Simulation summary

* monoclinic BaBiO3 [C2/m]: AFQMC on cohesion (with the RPA's size correction) cohesive energy from auxiliary-field quantum Monte Carlo 4.57 eV atom⁻¹, proportion of the cohesion energy arising from correlation effects 55 %
* In2GeSe4 [C2/m]: AFQMC on cohesion (with the RPA's size correction) cohesive energy from auxiliary-field quantum Monte Carlo 3.29 eV atom⁻¹, proportion of the cohesion energy arising from correlation effects 54 %
* CaSc2O4 [Fd-3m]: AFQMC on cohesion (with the RPA's size correction) cohesive energy from auxiliary-field quantum Monte Carlo 6.65 eV atom⁻¹, proportion of the cohesion energy arising from correlation effects 30 %
* Li3CaCuS3 [R3m]: AFQMC on cohesion (with the RPA's size correction) cohesive energy from auxiliary-field quantum Monte Carlo 3.90 eV atom⁻¹, proportion of the cohesion energy arising from correlation effects 32 %
* MgScZrN3 [P3m1]: AFQMC on cohesion (with the RPA's size correction) cohesive energy from auxiliary-field quantum Monte Carlo 6.12 eV atom⁻¹, proportion of the cohesion energy arising from correlation effects 40 %
* Y2HgS4 [I-4m2]: AFQMC on cohesion (with the RPA's size correction) cohesive energy from auxiliary-field quantum Monte Carlo 4.78 eV atom⁻¹, proportion of the cohesion energy arising from correlation effects 32 %
* alpha-cristobalite GeO2: AFQMC on cohesion (with the RPA's size correction) cohesive energy from auxiliary-field quantum Monte Carlo 4.97 eV atom⁻¹, proportion of the cohesion energy arising from correlation effects 40 % [observed: GeO2 (rutile, P42/mnm): cohesive energy 340.9 kcal/mol]
* CsTlO2 [I-42d]: AFQMC on cohesion (with the RPA's size correction) cohesive energy from auxiliary-field quantum Monte Carlo 3.25 eV atom⁻¹, proportion of the cohesion energy arising from correlation effects 61 %
* SrCd2O3 [P-3m1]: AFQMC on cohesion (with the RPA's size correction) cohesive energy from auxiliary-field quantum Monte Carlo 3.84 eV atom⁻¹, proportion of the cohesion energy arising from correlation effects 46 %
* K3AlF6 [Fm-3m]: AFQMC on cohesion (with the RPA's size correction) cohesive energy from auxiliary-field quantum Monte Carlo 4.58 eV atom⁻¹, proportion of the cohesion energy arising from correlation effects 26 %
* ZnGa2GeAs4 [I-42m]: AFQMC on cohesion (with the RPA's size correction) cohesive energy from auxiliary-field quantum Monte Carlo 3.21 eV atom⁻¹, proportion of the cohesion energy arising from correlation effects 52 %
* BaHg2(AsO4)2 [C2/m]: AFQMC on cohesion (with the RPA's size correction) cohesive energy from auxiliary-field quantum Monte Carlo 3.87 eV atom⁻¹, proportion of the cohesion energy arising from correlation effects 52 %